compound  space group  case  functional  remark  result
Pd2Au2Cu (1 1 0)  C2/m  10.6 Å film  optB88-vdW  -  density of states N(E) averaged over approximately EF ± 0.2 eV 0.591 states/eV per atom
Ni3Te2Se4 (1 1 0)  C2/m  3.6 Å film  DFT-PBEsol  doubtful: the average over energy may be far from the value at the Fermi level itself, and can even change the other way  density of states N(E) averaged over approximately EF ± 0.2 eV 0.607 states/eV per atom
Ni2Se3 (10-11)  R-3c  10.0 Å film  DFT-PBEsol  -  density of states N(E) averaged over approximately EF ± 0.2 eV 0.625 states/eV per atom
Ti3PN (1 1 0)  Cmcm  12.1 Å film  DFT-HSE06  -  density of states N(E) averaged over approximately EF ± 0.2 eV 0.410 states/eV per atom
La3Y2  -  (10-11)-oriented slab, about 9 Å thick ({733} on the underlying cubic axes), with Lu for the outermost Y  DFT-PBEsol  -  density of states N(E) averaged over approximately EF ± 0.2 eV 1.679 states/eV per atom
Y3Si (0 1 0)  Pnma  9.0 Å film  DFT (LDA)  -  density of states N(E) averaged over approximately EF ± 0.2 eV 1.238 states/eV per atom
Ti4CoCu3 (1 0 0)  I4mm  6.4 Å film  r2SCAN+rVV10  -  density of states N(E) averaged over approximately EF ± 0.2 eV 0.831 states/eV per atom
MgZrSb2  P-3m1  -  optB86b-vdW  -  density of states N(E) averaged over approximately EF ± 0.2 eV 0.341 states/eV per atom; mean magnitude of the group velocity on the Fermi surface 5.387 10⁵ m/s
NiCu5 (11-20)  P-3m1  5.0 Å film  HSE12s  -  density of states N(E) averaged over approximately EF ± 0.2 eV 0.244 states/eV per atom; spin polarization near EF -2.90 %; maximum spin magnetic moment on a single atom 1.029 μB
Y5PdTe4  I4/m  -  r2SCAN+SOC  -  density of states N(E) averaged over approximately EF ± 0.2 eV 0.728 states/eV per atom
CrPdAs (0 1 0)  Pnma  5.7 Å film  r2SCAN+rVV10  -  density of states N(E) averaged over approximately EF ± 0.2 eV 0.613 states/eV per atom; spin polarization near EF 5.01 %; maximum spin magnetic moment on a single atom 3.666 μB
Ta2RuAl3 (10-10)  P63/mmc  4.4 Å film  DFT-r2SCAN  -  density of states N(E) averaged over approximately EF ± 0.2 eV 0.555 states/eV per atom
IrCo  R-3m  (10-11) surface, 4.5 Å film  DFT-HSE06  doubtful: the cells may be in different spin or electronic states, so their differences needn't come from the stated change  density of states N(E) averaged over approximately EF ± 0.2 eV 0.319 states/eV per atom; spin polarization near EF 42.95 %; maximum spin magnetic moment on a single atom 2.270 μB
Hf4C2SbAs (11-20)  P-6m2  5.1 Å film  DFT-PBEsol  -  density of states N(E) averaged over approximately EF ± 0.2 eV 0.444 states/eV per atom
Ir4RhAl5 (1 1 0)  P4/mmm  4.2 Å film  DFT-r2SCAN  -  density of states N(E) averaged over approximately EF ± 0.2 eV 0.637 states/eV per atom
MgAgCu2 (1 0 0)  I-4m2  7.7 Å film  DFT (LDA)  doubtful  density of states N(E) averaged over approximately EF ± 0.2 eV 0.329 states/eV per atom
CaLa2Ni2 (1 1 0)  Cmmm  12.1 Å film  r2SCAN+rVV10  -  density of states N(E) averaged over approximately EF ± 0.2 eV 1.014 states/eV per atom
Sc2RuZn2 (1 1 0)  I4/mmm  6.8 Å film  DFT-HSE06  doubtful  density of states N(E) averaged over approximately EF ± 0.2 eV 0.417 states/eV per atom
Mg2Sc3Cu  P4/mmm  -  OFR2  -  density of states N(E) averaged over approximately EF ± 0.2 eV 0.884 states/eV per atom
SrCa2Ga2  I4/mmm  (100) surface, 9.7 Å film  r2SCAN+SOC  -  density of states N(E) averaged over approximately EF ± 0.2 eV 0.750 states/eV per atom
IrCu  C2/m  (100) surface, 17.1 Å film  DFT-r2SCAN  -  density of states N(E) averaged over approximately EF ± 0.2 eV 1.145 states/eV per atom
ZrCoGa (10-10)  P-62m  7.9 Å film  DFT-r2SCAN  -  density of states N(E) averaged over approximately EF ± 0.2 eV 0.886 states/eV per atom
BaPtPdIn2  P4/nmm  -  MS0  doubtful  density of states N(E) averaged over approximately EF ± 0.2 eV 0.601 states/eV per atom
Mn2As (1 1 0)  F-43m  9.7 Å film  DFT-PBEsol  doubtful  density of states N(E) averaged over approximately EF ± 0.2 eV 0.684 states/eV per atom; spin polarization near EF 53.89 %; maximum spin magnetic moment on a single atom 2.905 μB
MoSi2  -  (101) film, about 12 Å thick  DFT-HSE06  -  density of states N(E) averaged over approximately EF ± 0.2 eV 0.318 states/eV per atom
WSnS4  Cm  freestanding sheet, 4 layers  r2SCAN+rVV10  -  density of states N(E) averaged over approximately EF ± 0.2 eV 0.258 states/eV per atom
FeCo3Pt  P21/m  (010) surface, 7.2 Å film  DFT-r2SCAN  -  density of states N(E) averaged over approximately EF ± 0.2 eV 0.777 states/eV per atom; spin polarization near EF -57.78 %; maximum spin magnetic moment on a single atom 3.198 μB
Sc2SiSe  Cmcm  -  r2SCAN+SOC  -  density of states N(E) averaged over approximately EF ± 0.2 eV 0.448 states/eV per atom
Ba3Au4  Immm  -  HISS  -  density of states N(E) averaged over approximately EF ± 0.2 eV 0.511 states/eV per atom
V3Mo3Sb2  R32  (10-10) surface, 6.1 Å film  r2SCAN+SOC  -  density of states N(E) averaged over approximately EF ± 0.2 eV 0.794 states/eV per atom
ordered HfAs0.5P0.5  P63/mmc  -  DFT-HSE06  -  density of states N(E) averaged over approximately EF ± 0.2 eV 0.194 states/eV per atom
Hf6FeNi (1 0 0)  I4/mmm  8.9 Å film  DFT-r2SCAN  -  density of states N(E) averaged over approximately EF ± 0.2 eV 0.941 states/eV per atom